Computed values

With rev-vdW-DF2//r2SCAN+rVV10, we obtain for the reaction WF5* → WF4* + F* (further dissociation; following WF6 → WF5* + F*; the grafted W is bonded to four W of the surface) on bare W(110) (1.13 nm² cell) (remark: not checked against measurements) a net energy change on reaction, ΔE of -0.54 eV and a reaction energy to the product at the most stable site found of -0.63 eV. Calculations on the reaction O-H* + O-Hf(OMe)3* → (O)2Hf(OMe)2* + MeOH (later ligand exchange; following O-H* + Hf(OMe)4 → O-Hf(OMe)3* + MeOH; the grafted Hf is bonded to one O and two OH of the surface) on amorphous SiO₂ with an areal OH density of 4.1 groups/nm² (1.45 nm² surface cell) with r2SCAN+rVV10 (remark: not checked against measurements; one patch of a glass that a learned potential made) yield a reaction energy including product desorption of 0.57 eV, a reaction energy to the adsorbed products, before desorption of -0.17 eV and a desorption energy of the gaseous product of 0.74 eV. With rev-vdW-DF2, we obtain for H atom transfer from adsorbed CHCHCHC to the Si-terminated NbSi₂(101̄2) surface, leaving CCHCHC* (remark: not checked against measurements) a ΔE_rxn (species adsorbed separately) of 0.06 eV. Calculations on the reaction TiHNCl* → TiHN* + Cl* on N/Ti-terminated TiN(100) with r2SCAN+rVV10//rev-vdW-DF2 (remark: this method puts whole depositions too far uphill) yield a ΔE_rxn (species adsorbed separately) of 1.32 eV.